Simulation summary

Formula & Symmetry & Functional & Result \\
\hline
Sr$_{3}$Au$_{4}$Zn$_{2}$In$_{2}$ & P$\bar{3}$m1 & DFT (r2SCAN) & reflectance (450 nm) 51 %; reflectance (550 nm) 56 %; reflectance (633 nm) 62 %; reflectance (650 nm) 62 % \\
YScAl & Cmcm & DFT (r2SCAN) & mean interband ε2 from 800 to 2500 nm 25 \\
2H-NbSe$_{2}$ & - & hybrid DFT (HSE06) & sizes of the largest moments within atomic spheres (Nb) 0.61 μB \\
CsPbNpO$_{6}$ & Imma & r²SCAN shifted to the HSE06 gap & refractive index at long wavelengths 2.16; electronic permittivity 4.65; refractive index at 589 nm 2.31; birefringence at long wavelengths 0.090; birefringence at 589 nm 0.099; onset of direct absorption at 1 per μm 2.90 eV \\